Simulation summary

WCrMnAl (space group F-43m) by r2SCAN => heat of formation -0.03 eV atom⁻¹
BaTe3V (space group Cmc2_1) by r²SCAN+rVV10 => heat of formation -1.05 eV atom⁻¹
F6O2V3 (space group P-1) by r²SCAN+U => heat of formation -2.97 eV atom⁻¹
Ge7Hf10 (space group P-31m) by r2SCAN => heat of formation -0.73 eV atom⁻¹
FeMg15 (space group P-6m2) by r2SCAN => heat of formation 0.07 eV atom⁻¹
V4InGeC2 (space group P-6m2) by r2SCAN => heat of formation -0.49 eV atom⁻¹
Ag2MgSnTe4 (space group I-4) by r²SCAN+rVV10 => heat of formation -0.35 eV atom⁻¹
As4Au3PdSr2 (space group P-4m2) by r2SCAN => heat of formation -0.61 eV atom⁻¹
PPa4SSe2 (space group P2/m) by r2SCAN => heat of formation -1.49 eV atom⁻¹
Ti5WAl4 (space group P4/mmm) by r2SCAN => heat of formation -0.32 eV atom⁻¹
Cu5Ga2Mg (space group P4/mmm) by r2SCAN => heat of formation -0.10 eV atom⁻¹
BaCoCr2O8 (space group C2/m) by r²SCAN+U => heat of formation -2.04 eV atom⁻¹
DyLaRb2S4 (space group P2/m) by r²SCAN+rVV10 => heat of formation -2.17 eV atom⁻¹
Ca2IrAuN (space group P4/mmm) by r2SCAN => heat of formation -0.83 eV atom⁻¹
K2AmCl8 (space group C2/m) by r²SCAN+rVV10 => heat of formation -1.74 eV atom⁻¹
C19H17N3 (space group P-1) by r²SCAN+rVV10 => heat of formation 0.04 eV atom⁻¹